Calculated properties

formula; symmetry; functional; computed Eg [eV]; lab value
ZnLi2SiS4; Pmn21; hybrid DFT (HSE06); 4.14; ZnLi2SiS4 (orthorhombic): band gap 3.9 eV
Al2PSb; P3m1; GLLB-SC; 1.12; -